Simulation summary

Calculations on monoclinic Rh3O4F [Cm, no. 8] with DFT-r2SCAN yield a shear modulus of 61 GPa and a Young's modulus of 155 GPa.
Calculations on triclinic Zn2SnO3(CO3) [P1, no. 1] with r²SCAN+rVV10 yield a density of 5.63 g/cm³, an energy above competing phases of 69 meV/atom and a cohesive energy of 4.83 eV/atom.
With r²SCAN+U, we obtain for monoclinic TlRuO4 [P2_1/c, no. 14] a volume of 12 Å³ per atom.
Calculations on layered perovskite Sr2MoO4 [I4/mmm] with r²SCAN+rVV10 yield a net moment of 0.0 μB per atom.
Calculations on orthorhombic Fe2O(AsO4) [Pnma, no. 62] with r²SCAN+U yield a shear modulus of 42 GPa and a Young's modulus of 113 GPa.
Calculations on tetragonal La8Fe4Ti4SiAs3N12 (001) [P4mm, no. 99] with DFT-r2SCAN yield a surface energy of 1.3 J/m².
With DFT-r2SCAN, we obtain for tetragonal ZnNbN [P4mm, no. 99] a volume of 13 Å³ per atom.
With DFT-r2SCAN, we obtain for orthorhombic W2GeSi3 [Pmma, no. 51] a bulk modulus of 222 GPa.
With DFT-r2SCAN, we obtain for Fe2Co4NiBe [P4/mmm] a bulk modulus of 194 GPa.
With DFT-r2SCAN, we obtain for orthorhombic Si4C2ON2 [Pnma, no. 62] a bulk modulus of 124 GPa.
With DFT-r2SCAN, we obtain for orthorhombic K2CoO3 [Cmcm, no. 63] a shear modulus of 18 GPa and a Young's modulus of 48 GPa.
With r²SCAN+rVV10, we obtain for monoclinic AlGeBi [Pm, no. 6] a density of 6.78 g/cm³, an energy above competing phases of 57 meV/atom, a cohesive energy of 3.39 eV/atom and a states at Fermi level of 0.22 per eV per atom.
Calculations on the (111) surface of VFe [I4/mcm] with DFT-PBEsol yield a surface energy of 2.7 J/m².
Calculations on VCr3Ni3 [Pm] with DFT-r2SCAN yield a density of 7.66 g/cm³, an energy above competing phases of 71 meV/atom, a cohesive energy of 4.21 eV/atom and a states at Fermi level of 0.58 per eV per atom.
Calculations on rhombohedral Mn3Fe (01-18) [R-3m, no. 166] with DFT-r2SCAN yield a surface energy of 2.2 J/m².
With r²SCAN+U+rVV10, we obtain for trigonal Ni3Mo5Cl24 [P-31m, no. 162] a density of 3.20 g/cm³ and an energy above competing phases of 53 meV/atom.
Calculations on Cs3MnCl5 [I4/mcm] with r²SCAN+U (remark: the magnetic order is undecided) yield a net moment of 0.6 μB per atom.
With DFT-PBEsol, we obtain for orthorhombic Li2FeN2 [Ibam, no. 72] a volume of 10 Å³ per atom.
With DFT-r2SCAN, we obtain for Mn2CoPt [P4/mmm] a net moment of 2.3 μB per atom.
With r²SCAN+rVV10, we obtain for orthorhombic AgCu2Se2 [Pmma, no. 51] an energy of formation of -0.1 eV per atom.
Calculations on Na2BeO2 [Fmmm] with DFT-r2SCAN yield a density of 2.71 g/cm³, an energy above competing phases of 155 meV/atom and a cohesive energy of 4.25 eV/atom.
Calculations on triclinic Mg3Al3N5 [P1, no. 1] (start: r²SCAN) with GW (G₀W₀@r²SCAN) yield a computed band gap of 4.4 eV.
With r²SCAN+U, we obtain for monoclinic Gd2VO5 [Cm, no. 8] a net moment of 0.1 μB per atom.
With DFT-r2SCAN, we obtain for triclinic Li2PtTeSe5 [P-1, no. 2] (no spin) an energy of formation of -0.6 eV per atom.